With MACE-MPA-0 (machine-learned potential), we obtain for Hf₂Ti₃C₂N₃ (#44) (under biaxial strain of +2% in the (001) plane) a cell volume per atom of 11.0 Å3/atom.